DFT results

AgW3 (P2/m) by EAM (force field) => bulk modulus B 249 GPa